Simulation summary

CaYAg2Sn2 (space group P-3m1) by HSE06 (remark: without LO-TO splitting) → top optical phonon 194 cm⁻¹
Fe₆NO (space group R3̄) by SevenNet-l3i5 (machine-learned potential) (remark: without LO-TO splitting) → top optical phonon 891 cm⁻¹
Al₂PtRu₂IrMn₂ (space group P4̄m2) by PBEsol (remark: without LO-TO splitting) → top optical phonon 363 cm⁻¹
Co4PtNi (space group P-6m2) by PBEsol (remark: without LO-TO splitting) → top optical phonon 315 cm⁻¹
Al₃Ga₂Sc₃As₈ (space group Cmm2) by PET-OMAD-S (machine-learned potential) (remark: without LO-TO splitting) → top optical phonon 361 cm⁻¹
Pb₃F₄Br₂ (space group P3̄m1) by SevenNet-l3i5 (machine-learned potential) (remark: without LO-TO splitting) → top optical phonon 273 cm⁻¹
Pb₇SiC₄ (space group P3m1) by PBEsol (remark: without LO-TO splitting) → top optical phonon 1473 cm⁻¹
PbMg₂H₆ (space group P3̄1m) by PET-MAD-S 1.6 (machine-learned potential) (remark: without LO-TO splitting) → top optical phonon 1231 cm⁻¹